[DFT (PBEsol)] polar orthorhombic (Pca21) Hf0.5Zr0.5O2 with Ag on 6.25% of the cation sites and compensating vacancies on 4.69% of the O sites, stress-free, one quasi-random Hf15Zr15Ag2O61 cell, single domain, axis 1 the long one and 3 along the polarization as counted from fluorite (remark: not checked against measurements; functionals disagree widely): e33 = -0.57 C/m²
[hybrid DFT (HSE06)] polar Pca2₁ phase of HfO2 with 3.12 cat.% La and H on 1.56% of anion sites, stress-free, one quasi-random Hf31LaO63H cell, single domain, axis 1 the long one and 3 along the polarization as counted from fluorite (remark: not checked against measurements): e33 = -1.32 C/m², e31 = -1.89 C/m², e32 = -1.40 C/m², e15 = -0.33 C/m², e24 = 0.50 C/m²
[DFT (PBEsol)] HfO2 (polar orthorhombic, No. 29) doped with La and V on 9.38% and 9.38% of the cation sites respectively, stress-free, one quasi-random Hf26La3V3O64 cell, single domain, axis 1 the long one and 3 along the polarization as counted from fluorite (remark: not checked against measurements; the polar phase is strongly distorted): e33 = -2.23 C/m², e31 = -4.45 C/m², e32 = -2.58 C/m², e15 = -0.52 C/m², e24 = 0.76 C/m²
[r2SCAN+rVV10] ZrO2 (polar orthorhombic, No. 29) doped with Ge and Sn on 3.12% and 3.12% of the cation sites respectively, stress-free, one quasi-random Zr30GeSnO64 cell, single domain, axis 1 the long one and 3 along the polarization as counted from fluorite (remark: not checked against measurements): e33 = -2.01 C/m², e31 = -2.45 C/m², e32 = -2.20 C/m², e15 = -0.37 C/m², e24 = 0.79 C/m²
[DFT (PBEsol)] polar orthorhombic (Pca2_1) HfO2, Y on 6.25% of cation sites, Ce on 3.12% of cation sites, compensating O vacancies on 1.56% of O sites, stress-free, one quasi-random Hf29Y2CeO63 cell, single domain, axis 1 the long one and 3 along the polarization as counted from fluorite (remark: not checked against measurements): e33 = -1.25 C/m², e31 = -1.23 C/m², e32 = -1.35 C/m², e15 = -0.14 C/m², e24 = 0.65 C/m²
[DFT-LDA] Sr-Ge co-doped wurtzite AlN with 25% Sr and 25% Ge on the cation sites, stress-free, one quasi-random Al24Sr12Ge12N48 cell, single domain (remark: not checked against measurements): e33 = 0.93 C/m², e31 = -0.40 C/m², e15 = -0.29 C/m², e31,f = -0.73 C/m²
[DFT (PBEsol)] HfO2 (polar orthorhombic, No. 29) doped with Y and Mo on 12.5% and 6.25% of the cation sites respectively, stress-free, one quasi-random Hf26Y4Mo2O64 cell, single domain, axis 1 the long one and 3 along the polarization as counted from fluorite (remark: not checked against measurements): e33 = -1.59 C/m², e31 = -2.04 C/m², e32 = -1.58 C/m², e15 = -0.31 C/m², e24 = 0.66 C/m²
[r2SCAN+rVV10] polar orthorhombic (Pca21) Hf0.5Zr0.5O2 with N on 3.12% of the anion sites and compensating vacancies on 1.56% of the O sites, (001) film at -2% biaxial strain, one quasi-random Hf16Zr16O61N2 cell, single domain, axis 1 the long one and 3 along the polarization as counted from fluorite (remark: not checked against measurements; functionals disagree widely): e33 = -0.56 C/m²
[r2SCAN+rVV10] yttrium-doped HfO2 in the polar Pca2_1 phase, Y on 12.5% of cation sites with compensating V_O on 3.12% of O sites, (001) film at +2% biaxial strain, one quasi-random Hf28Y4O62 cell, single domain, axis 1 the long one and 3 along the polarization as counted from fluorite (remark: not checked against measurements): e33 = -1.83 C/m², e31 = -2.57 C/m², e32 = -1.71 C/m², e15 = -0.42 C/m², e24 = 0.40 C/m²
[DFT-LDA] ferroelectric orthorhombic Hf0.5Zr0.5O2 (space group Pca21) with 1.56% of the anion sites occupied by S, stress-free, one quasi-random Hf16Zr16O63S cell, single domain, axis 1 the long one and 3 along the polarization as counted from fluorite (remark: not checked against measurements): e33 = -1.65 C/m², e31 = -1.21 C/m², e32 = -1.51 C/m², e15 = -0.18 C/m², e24 = 0.76 C/m²